α-cristobalite SiO$_2$(101) slab with 4.9 single Si–OH groups per square nanometer of surface, reaction O-SiH2Me* + NH3 → O-SiHMe(NH2)* + H2 (co-reactant's ligand exchange; following O-H* + SiH3Me → O-SiH2Me* + H2; the grafted Si is bonded to one O of the surface), cell area 1.63 nm²
functional: transition-state theory on r²SCAN+rVV10
remark: this method missed its lab check on barriers; a higher saddle may lie on the way
log10(r/s⁻¹) per free site from the gas at 1 Torr and 100 °C: -6.4
log10(r/s⁻¹) per free site from the gas at 1 Torr and 200 °C: -5.0
log10(r/s⁻¹) per free site from the gas at 1 Torr and 300 °C: -4.1
log10(r/s⁻¹) per free site from the gas at 1 Torr and 400 °C: -3.4
common logarithm of the rate coefficient in s⁻¹ for reaction from the adsorbed state at T = 100 °C: -5.8
common logarithm of the rate coefficient in s⁻¹ for reaction from the adsorbed state at T = 200 °C: -2.4

HfSi(210) surface reaction CH$_3$CH* → CH$_2$CH* + H* (Si-terminated slab, cell edges b < c < a)
functional: rev-vdW-DF2
remark: not checked against measurements
ΔE of reaction with adsorbates at infinite separation: 0.39 eV

COOH on CH$_2$CHCH$_2$/Ir(211) at a precoverage of 1.8 CH$_2$CHCH$_2$/nm², supercell area of 1.09 nm²
functional: optB88-vdW//rev-vdW-DF2
remark: the same calculation in rev-vdW-DF2 missed its lab check on clean surfaces
formation energy relative to H$_2$O(g), CH$_4$(g) and H$_2$(g): 0.62 eV
ΔE$_{ads}$ relative to the clean surface (positive = weaker adsorption): 0.06 eV

CuAu-type GaInAs$_2$, vacancy-Si pair (VIn–SiGa), In and Ga in alternate (001) planes (the real alloy is mostly random), charge 0, C1 symmetry, local vibrational mode: the 2nd highest of 3
functional: RPBE at r²SCAN's lattice
vibrational wavenumber in the harmonic approximation using a cell with 64 sites and a single k point: 340 cm-1

CdTe (space group F$\bar{4}$3m, no. 216), pure shear stress on the (110) plane in the [1$\bar{1}$0] direction
functional: DFT (PBEsol)
remark: the same calculation in r2SCAN missed its lab check; in r2SCAN an instability sets in before the peak
τ$_{ideal}$ (true shear stress, first peak): 2.62 GPa

SiO$_2$ on the (0001) and (000-1) surfaces of 4H-SiC, C atom (bonded to 1 C at 1.58 Å and 3 Si at 1.91 to 1.95 Å; 1.7 Å from the defect's centre; 3.2 Å into the 4H-SiC from the interface at the C face (000-1) of 4H-SiC) at a Si vacancy (charge +1; spin moment 1 μB; 3.8 Å into the 4H-SiC from the interface at the C face (000-1) of 4H-SiC) in a stack
functional: PBEsol ΔSCF on HSE06 geometries
remark: atoms' shifts narrowly missed their lab check; one small model of the interface; atoms move off their sites
C 1s ΔBE, initial-state part (with defect minus without, same atom): 1.15 eV
final-state term of ΔE$_B$(C 1s) relative to the same atom in the defect-free model: -0.10 eV

Al$_{0.25}$Ga$_{0.75}$N/Si$_3$N$_4$ heterostructure formed on the polar surfaces of Al$_{0.25}$Ga$_{0.75}$N, Si atom (bonded to 3 N at 1.76 to 1.86 Å and 1 Si at 2.48 Å; 1.8 Å from the defect's centre; 4.7 Å into the amorphous Si3N4 from the interface at the metal face (0001) of Al0.25Ga0.75N) at an N vacancy (charge -1; 5.3 Å into the amorphous Si3N4 from the interface at the N face (000-1) of Al0.25Ga0.75N) in a stack
functional: r²SCAN ΔSCF on HSE06 geometries
remark: atoms' shifts narrowly missed their lab check; one small model of the interface; the frozen core made Si's shifts 12% too large in test molecules
Si 2p XPS peak shift toward higher binding energy from the average position inside the amorphous Si$_3$N$_4$ before the defect is introduced: -1.89 eV

amorphous indium gallium oxide with an atomic In:Ga ratio of 1:2, In atom (bonded to 6 O; 4.00 Å from the defect) at an O vacancy holding one H (charge -1; as H on metal; the missing O was bonded to 1 In and 2 Ga; nearest metals Ga at 1.7 Å, Ga at 1.9 Å, In at 2.2 Å, In at 3.2 Å and Ga at 3.5 Å)
functional: r2SCAN meta-GGA
remark: not checked against measurements; a learned potential made the glass; the structure isn't a minimum in HSE06; metals trap two of the electrons, and in HSE06 such forms are almost never as stable as charge +1; without the cell's charged background, about 0.2 eV higher per unit of positive charge; with the core hole its sign may differ
initial-state ΔBE(In 1s) vs. the In mean in the defect-free film: -0.33 eV
In 1s BE shift (initial state only, same atom, defective minus pristine): 0.23 eV

am-Ga$_2$O$_3$, O atom (neighbours Ga at 1.81 Å (which has 4 O), Ga at 1.84 Å (4 O), Ga at 1.95 Å (4 O)), defect-free, melt-quenched sample 7
functional: HSE06 ΔSCF on r²SCAN geometries
remark: not checked against measurements; a learned potential made the glass
O 1s core-level shift (CLS) from the mean O binding energy in the pristine film: 0.71 eV

the reaction AlH(CH3)I* → Al(CH3)I* + H* on Al/Cu-terminated θ-CuAl2(101)
functional: rev-vdW-DF2
d(Al–H) at the transition state for the bond being cleaved: 2.70 angstrom
magnitude of the imaginary frequency at the transition state in the rigid-slab approximation: 191 cm-1
net atomic Bader charges summed over the adsorbate in the transition state: -0.19 e
ZPE correction to E$_a$,fwd: -0.05 eV

w-AlN, H-Ti pair (H$_\text{i}$–Ti$_\text{Al}$), spin state with total moment 1 μB for defect charge +1 and 0 μB for defect charge 0, metastable form of the defect at charge 0
functional: HISS
remark: one charge is never the lowest (negative U); a lower electronic state was found; such barriers missed their lab check, and real ones can be far lower
ΔE$_b$ for electron capture, q = +1 (classical, from potential energy curves along the configuration coordinate): 0.09 eV
Marcus barrier for electron capture in charge state +1: 0.07 eV

α-quartz GeO2 (space group P3121), Al on Ge's site next to N on O's site, charge +1, spin 1/2, about C1 symmetry, nucleus: O with 1 N at 1.33 Å and 1 Ge at 1.88 Å, part of the defect, 1.33 Å from the atom with the most spin
functional: HSE06 hybrid DFT
¹⁷O A-tensor eigenvalue of smallest magnitude: 14.9 MHz
intermediate-magnitude principal value of the ¹⁷O hyperfine tensor: 19.4 MHz
largest-magnitude principal value of the ¹⁷O hyperfine tensor: -138 MHz
core contribution to the ¹⁷O Fermi contact term: 42.3 MHz

m-ZrO$_2$, Y-Al pair (YZr–AlZr), charge -1, spin 1/2, about C1 symmetry, nucleus: Zr with 7 O at 2.03 to 2.33 Å, 3.72 Å from the atom with the most spin
functional: HSE06 hybrid DFT
remark: this charge is never the stable one; the isotropic part is numerically unsure by about 3 MHz; the isotropic part lacks core polarization
isotropic ⁹¹Zr HFCC: 1.34 MHz

Si–O bond cleavage in Si(OH)$_3$-OSi(OH)$_2$F (a cluster model of SiO$_2$) by HF$_2$⁻ in aqueous solution, 3 additional explicit water molecules, 1 M etchant, associative mechanism
functional: r²SCAN-D4/SMD//B3LYP-D4
remark: this method missed its lab check; the change with temperature is unreliable
log10 k (Eyring, per bond, k in s⁻¹, 80 °C, 1 M etchant): 4.7

zinc-blende SiGe, Hg-for-Si substitution (HgSi), an ordered alloy, charge 0, spin 1, about C3v symmetry, nucleus: Si with 4 Ge at 2.37 to 2.40 Å, 4.78 Å from the atom with the most spin, mean of 3 alike
functional: HSE06 hybrid DFT
remark: the ground state is unsure
Voronoi atomic spin population ρ: 0.015 electrons
s-projected spin magnetization within the atom's PAW sphere: 0.001 electrons
net p-electron spin within the atom's projector augmented-wave sphere: 0.008 electrons

tetragonal P42/nmc HfO$_2$ co-doped with La on 6.25% of cation sites and H on 3.12% of anion sites, cell and ions relaxed to zero stress, single Hf$_{30}$La$_2$O$_{62}$H$_2$ SQS cell
functional: HSE06 hybrid DFT
remark: not checked against measurements; the tetragonal cell is distorted, and is tetragonal only on average
theoretical E$_g$ (counting any defect levels): 5.48 eV

coherent, periodic (111) multilayer of perovskite-phase CaTiO$_3$ and CaHfO$_3$, cation planes per layer: 1/1, stress: 0, space group: P21/c, axes: pseudocubic, a ≤ b ≤ c
functional: PBEsol on r²SCAN+rVV10 geometries
remark: not checked against measurements
a-axis Born effective charge averaged over the Ti atoms: 6.23 e
average Born effective charge of Ti along the b axis: 6.28 e
mean titanium Born dynamical charge along c: 6.28 e
a-axis Born effective charge averaged over the O atoms: -2.86 e
average Born effective charge of O along the b axis: -2.89 e
mean oxygen Born dynamical charge along c: -2.89 e

ZrCp(NMe2)3 adsorbed on hydroxylated monoclinic HfO2(001), with 7.6 bridging OH per nm², coverage 0.95 per nm², reacted: ZrC11H24N3 (with H from the surface, on Hf and O), 3 Zr-C bonds opened
functional: RPBE-D3//r²SCAN+rVV10
remark: not checked against measurements; other products may be lower
E$_{ads}$ for reactive adsorption from the gas phase (negative if exothermic): -1.54 eV

amorphous In-Ga-Zn oxide (In:Ga:Zn = 2:1:2), In atom (neighbours O at 2.11, 2.13, 2.18, 2.20 and 2.24 Å; H at 1.90 Å; nearest metal Zn at 2.84 Å; 1.9 Å from the defect) at two interstitial H from a split H2 (charge 0; as one H on metal and a hydroxyl; the metals nearest to either H are In at 1.9 Å, Zn at 2.4 Å, Zn at 2.4 Å, Zn at 2.5 Å and Zn at 2.5 Å)
functional: LAK on r²SCAN geometries
remark: such values missed their lab check, which had only other elements; a learned potential made the glass
C_Q (e²qQ/h) of ¹¹⁵In: 156 MHz
asymmetry parameter of the nuclear quadrupole interaction: 0.34

Mg diffusion along the Σ19 (331)[1-10] symmetric tilt grain boundary in fcc Al
functional: DFT (PBEsol)
remark: the same calculation in r2SCAN missed its lab check
segregation energy relative to the most stable site in bulk Al (negative = favourable): -0.21 eV

F interstitial in amorphous In-Ga-O (In:Ga = 2:1)
functional: HSE06 hybrid DFT
remark: a learned potential made the glass; not checked against measurements; a lower hop is often missed; one hop doesn't show how mobile it is
σ(E$_a$) over sites, lowest single hop of F, q = -1: 0.52 eV

wurtzite BeO (space group P6$_3$mc, no. 186), Vac$_\text{O}$-mediated C$_\text{O}$ diffusion, path: the lowest for long-range travel within one plane, charge -2
functional: HSE06 hybrid DFT
remark: not checked against measurements
migration barrier: 5.37 eV

c-BN, B-on-N antisite defect (BN), charge +3, spin 1/2, about C1 symmetry, nucleus: B with 3 N at 1.48 to 1.60 Å and 1 B at 1.67 Å, 1.67 Å from the atom with the most spin
functional: HSE06 hybrid DFT
remark: this charge is never the stable one; the sign means little, as η is near 1
boron-11 quadrupole coupling constant (QCC): 1.74 MHz
nuclear quadrupole coupling asymmetry η: 0.93

amorphous Ga-Zn oxide (Ga:Zn = 2:1), Ga atom (bonded to 4 O at 1.82 to 1.86 Å) (the lower in coupling of 2 such), defect-free, quenched sample 3
functional: r2SCAN meta-GGA
remark: such values missed their lab check; a learned potential made the glass
gallium-71 quadrupolar coupling C_Q: 10.1 MHz
asymmetry parameter of the nuclear quadrupole interaction: 0.46

unmodified NiAl (110) surface, ordered monolayer of the amine C12H27N (R-NH2 → RNH2*, R = dodecyl), molecular coverage 4.33 nm⁻², 1 per periodic cell
functional: BEEF-vdW on rev-vdW-DF2 geometries
remark: not checked against measurements
energy of reaction per attached molecule starting from the unfunctionalised substrate and the gas (negative if downhill): -1.28 eV
WF of the uncoated surface: 4.93 eV

Nb at the coincidence interface of Rh(111) with Ta-terminated WC-type TaN(0001), substituting for Rh 3.3 Å from the interface plane, one solute atom per 1.00 nm², matched at 16:13 surface cells, rotated by 13.9°, TaN strained by 1.5% and 1.5%
functional: r2SCAN meta-GGA
remark: not checked against measurements; an idealized interface, with no sites tried inside the TaN
dopant or impurity segregation energy, bulk Rh substitutional site as zero (negative if trapped): 0.23 eV

fluorinated α-Al$_2$O$_3$ (0001) surface with an F coverage of 15.3 nm⁻², ligand transfer F* + Al(C2H5)3 → C2H5* + AlF(C2H5)2, which hands C2H5 to a top Al atom (originally bonded to 3 O and 3 F), 1.37 nm² supercell
functional: r²SCAN+rVV10
QTAIM charge of the reacting F atom in the transition state: -0.95 e
QTAIM charge of the reacting C atom in the transition state: -0.89 e

amorphous In-Ga-Zn oxide (In:Ga:Zn = 3:1:2), O atom (of a hydroxyl; neighbours Zn at 1.99 Å (which has 4 O), In at 2.16 Å (6 O), Ga at 2.30 Å (5 O); H at 0.973 Å; 0.97 Å from the defect) at interstitial H (charge +1; as a hydroxyl; nearest metals Zn at 2.5 Å, In at 2.7 Å, Ga at 2.8 Å, Ga at 3.0 Å and In at 3.1 Å), 1 eV broadening, energy scale calibrated to ZnO's measured peak
functional: r²SCAN with half a core hole
remark: not checked against measurements; a learned potential made the glass; the structure isn't a minimum in HSE06
O K-edge XANES peak cross-section (only peak): 1.37 Mb

Al(C$_2$H$_5$)* → Al* + C$_2$H$_5$* on the Al/Ru-terminated RuAl(110) surface
functional: harmonic transition-state theory on rev-vdW-DF2
remark: this method missed its lab check on barriers
log₁₀ of the forward rate constant k$_f$ (s⁻¹) at 200 °C: 3.6
log₁₀ of the forward rate constant k$_f$ (s⁻¹) at 300 °C: 5.1
log₁₀ of the forward rate constant k$_f$ (s⁻¹) at 400 °C: 6.1
log10 of the reverse rate constant in s⁻¹ at 300 °C, per site at unit coverages: 7.1

Cl-covered Rh(100) at a coverage of 7.0 Cl atoms/nm², starting from the clean surface, removal of one surface atom as Rh(g), 1.15 nm² supercell
functional: RPBE//r²SCAN+rVV10
remark: not checked against measurements; an upper bound; its electronic state is in doubt; r2SCAN+rVV10's magnetism here may be an artefact
lowest-energy removal cost among the sites examined, any ligands taken off the surface: 4.69 eV

pristine W(110), C atom (bonded to H and 2 C, and to W of the surface; one of 2 alike) of intact adsorbed Pt(MeCp)Me3, adsorption density 0.88 nm⁻²
functional: RPBE ΔSCF on r²SCAN+rVV10 geometries
remark: not checked against measurements; partly dissociated, with a bond stretched by over 18%; at best metastable, as a reacted form is lower
core-level C 1s binding-energy shift (relative to C bonded to H, 2 C and Pt in gaseous Pt(MeCp)Me3, C-C 1.43 Å, C-Pt 2.33 Å, after adding the adsorbate-free surface's work function): -1.55 eV

aqueous-phase Si–Cl bond breaking by F⁻ attack on a Si(SiH$_3$)$_3$–Cl cluster representing silicon after halogen etching, 4 additional explicit water molecules, 1 M etchant, associative mechanism
functional: ωB97M-V/SMD//B3LYP-D4
remark: this method missed its lab check; no saddle was found, so a constrained structure stands in for it
Gibbs free energy of TS2 (Si–Cl bond cleavage) relative to the separated reactants at 25 °C: -27.5 kJ mol⁻¹